Simulation summary

Calculations on CH3 adsorbed on Al-terminated Al3Ta(110) precovered with 8.6 CH3O per nm² (1.4 nm² cell) with rev-vdW-DF2 (remark: this method missed its lab check on clean surfaces; the surface itself rearranges; the layer rearranges into a higher form than its reference, and a lower one may exist; the layer has a lower arrangement that the search missed) yield an E$_{ads}$ (negative if bound) of -1.73 eV and a change in adsorption energy relative to the clean surface (positive = weaker binding) of 0.40 eV.
With HSE06 on r2SCAN geometries, we obtain for an O atom (bonded to 2 In and 2 Zn; 3.18 Å from the defect) at interstitial H (charge -1; as H on metal; nearest metals In at 1.9 Å, In at 2.0 Å, In at 2.9 Å, In at 3.1 Å and In at 3.3 Å) in non-crystalline In-Zn oxide of metal composition In:Zn = 5:1 (remark: such values missed their lab check; a learned potential made the glass; usually not the lowest form at this charge; includes a lasting rearrangement of the glass) a ¹⁷O QCC (C_Q) of 3.87 MHz.
With HSE06, we obtain for Ni$_\text{Si}$ in zircon-type HfSiO$_{4}$ (remark: a charge may not be stable; the carriers may be the host's own; this method missed its lab check) a maximum stable charge state of 2 e.
Calculations on the (La$_\text{Hf}$–F$_\text{O}$) defect complex in polar orthorhombic HfO$_{2}$ (Pca2$_{1}$) (charge -1, spin 1/2, on the O site with 3 Hf at a mean 2.10 Å, about C1 symmetry, nucleus: O with 3 Hf at 2.08 to 2.17 Å and 1 La at 2.77 Å, 2.17 Å from the atom with the most spin) with r2SCAN on HSE06 geometries (remark: this charge is never the stable one; the electron may be partly the host's own) yield a ¹⁷O NQCC of 1.44 MHz and a Voronoi spin population of the atom of 0.069 electrons.
With LAK on r2SCAN geometries, we obtain for an O atom (neighbours Ga at 1.84 Å (which has 4 O), Ga at 1.88 Å (4 O), Ga at 1.97 Å (3 O); 3.52 Å from the defect) at an O vacancy (charge 0; the missing O was bonded to 1 Ga and 3 Zn; nearest metals Ga at 1.6 Å, Zn at 1.7 Å, Zn at 2.6 Å, Zn at 2.8 Å and Ga at 3.2 Å) in non-crystalline Ga-Zn oxide of metal composition Ga:Zn = 1:5 (remark: such values missed their lab check; a learned potential made the glass) a ¹⁷O QCC (C_Q) of 4.34 MHz and an EFG tensor asymmetry of 0.32.
With r2SCAN, we obtain for an Ta atom occupying an Ni site in amorphous Ni$_{50}$Ta$_{50}$ (mean over sites) (remark: not checked against measurements; a learned potential made the glass; some hops end in hardly any well; only 1 site gave a value; sites were chosen for an easy hop of the host's atom) a jump barrier into an adjacent nickel vacancy of 2.93 eV.
Calculations on Ge impurity in W$_{2}$C (P-31m) (rich limits set by the pure elements or spontaneous vacancies, ignoring other compounds) with PBEsol on r2SCAN geometries (remark: not checked against measurements) yield a Q$_{int}$ (equilibrium, W-rich, from the most stable site) of 3.11 eV and a Q$_{int}$ (equilibrium, C-rich, from the most stable site) of 3.22 eV.
With r2SCAN+rVV10, we obtain for the etch step (*Ge)SiH(OH)2 + H2O(g) → *GeH + SiH(OH)3(g) (H2O breaking the last Si-Ge back bond) on Ge(111), with one H on each top Ge atom (1.25 nm² cell) (remark: not checked against measurements) an adsorption energy of the pre-reaction complex (negative if exothermic) of -0.45 eV, an overall reaction energy (isolated reactants to isolated products) of -0.76 eV, a reaction energy from separated reactants to adsorbed products of -1.00 eV and an E$_{des}$ of the gaseous product of 0.24 eV.
Calculations on the 13 non-hydroxyl O atoms (those within 4 Å of the defect) at interstitial H (charge -1; as a hydroxyl; nearest metals Ga at 2.5 Å, In at 2.7 Å, Ga at 3.1 Å, In at 3.2 Å and Ga at 3.2 Å) in amorphous In-Ga oxide (In:Ga = 1:2) with r2SCAN (remark: not checked against measurements; a learned potential made the glass; the structure isn't a minimum in HSE06; metals trap two of the electrons, and in HSE06 such forms are almost never as stable as charge +1; includes a lasting rearrangement of the glass; without the cell's charged background, about 0.2 eV higher per unit of positive charge) yield a mean O 1s binding energy shift in the initial-state approximation, relative to the same atoms without the defect of -0.16 eV.
Calculations on interstitial O near the a-HfO$_{2}$/a-InGaZnO$_{4}$ interface (3.2 Å into the amorphous HfO2 from interface 2, bonded to 1 Hf + 1 O at charge +2, bonded to 1 Ga + 2 In + 1 Zn at charge -2) with HSE06 (remark: one site in one model; a metastable level; the glass itself may hold the carrier; the defect moves or rebonds away from this site; its depth differs with its charge; this method missed its lab check) yield a thermodynamic charge-state transition energy (+1/0) measured from the valence band top of amorphous InGaZnO$_{4}$ of 0.55 eV, a depth of the (+1/0) defect level below the conduction band edge of amorphous InGaZnO$_{4}$ of 2.07 eV, a thermodynamic charge-state transition energy (+1/0) measured from the valence band top of amorphous HfO$_{2}$ of 0.05 eV and a depth of the (+1/0) defect level below the conduction band edge of amorphous HfO$_{2}$ of 5.50 eV.
With HSE06, we obtain for Cl$_\text{i}$ in GaAlSb$_{2}$ (P-4m2) (an ordered alloy) a closest chlorine–aluminum distance, charge state +1 of 2.23 Å and a closest chlorine–aluminum distance, charge state -1 of 2.40 Å.
Calculations on the etch step (*Si)2SiBr2 + Br2(g) → (*Si)SiBr3 + *SiBr (Br2 breaking the Si-Si back bond; once the site has reacted with 1 HBr) on H-terminated Si(100)-(2×1) (one H per dimer atom) (1.18 nm² cell) with r2SCAN+rVV10 (remark: not checked against measurements) yield an adsorption energy of the pre-reaction complex (negative if exothermic) of -0.39 eV, a reaction energy ΔE$_{r}$ (product relative to isolated reactants) of -1.12 eV and a reaction energy from separated reactants to product at the most favorable site found of -1.39 eV.